Simulation summary

triclinic Sn3Se2S4 (P-1, #2), nanosheet, 2L by r2SCAN+D3(BJ) => IP 6.8 eV
orthorhombic VHf2CN2 (Imm2, #44) by PET-OMat-S (machine-learned potential) (remark: not the ground state) => ΔEf -1.3 eV/atom